{"formula": "PbCd₂SeTe₂", "sg": "Cm, #8", "xc": "r²SCAN", "effective mass of electrons [m₀]": 0.36}
{"formula": "PbZn₅S₅Se", "sg": "P3m1, #156", "xc": "WC", "effective mass of electrons [m₀]": 0.97}
{"formula": "Ga₄AlBP₄Sb₂", "sg": "Cm, #8", "case": "on the lattice of Ga4AlBAs4Sb2", "xc": "GGA-PBEsol", "effective mass of electrons [m₀]": 0.07}
{"formula": "NiWO₄", "sg": "P2/c, #13", "case": "+4.5% uniaxial strain along [010]", "xc": "GGA-PBEsol", "effective mass of electrons [m₀]": 0.93}
{"formula": "Be₂SnGePAs₃", "sg": "P1, #1", "case": "at 1 GPa", "xc": "HSE06", "effective mass of electrons [m₀]": 0.32}
{"formula": "AgInSe₂", "sg": "P4₂/m, #84", "case": "+1% uniaxial strain along [100], other dimensions held", "xc": "HLE17", "effective mass of electrons [m₀]": 0.56}
{"formula": "ZnAt2", "sg": "P63mc", "xc": "r2SCAN+rVV10", "effective mass of electrons [m₀]": 0.33}
{"formula": "C6I6", "sg": "P21/c", "case": "-0.75% biaxial strain in the (001) plane", "xc": "rVV10", "effective mass of electrons [m₀]": 0.58}
{"formula": "C₁₀H₈N₂S₂", "sg": "P2₁/c, #14", "case": "at 2 GPa", "xc": "rVV10", "effective mass of electrons [m₀]": 1.23}
{"formula": "Sr₁₀N₄SeS₃", "sg": "P1, #1", "xc": "SCAN", "effective mass of electrons [m₀]": 0.31}
{"formula": "AgPbSeF", "sg": "P4/nmm, #129", "xc": "GGA-PBEsol", "remark": "doubtful", "effective mass of electrons [m₀]": 0.71}
{"formula": "cubic spinel ZnGa₂O₄", "xc": "vdW-DF3-opt1", "effective mass of electrons [m₀]": 0.23}
{"formula": "Hg₃Mg₅S₇Se", "sg": "P3m1, #156", "xc": "GLLB-SC", "effective mass of electrons [m₀]": 0.22}
{"formula": "Ag₂SiTe₃", "sg": "Cc, #9", "xc": "TASK", "effective mass of electrons [m₀]": 0.17}
{"formula": "scheelite LuNbO₄", "sg": "I4₁/a, #88", "xc": "GGA-PBEsol", "remark": "doubtful", "effective mass of electrons [m₀]": 2.11}
{"formula": "Mg4SSe3", "sg": "Pmm2", "xc": "HSE06", "effective mass of electrons [m₀]": 0.22}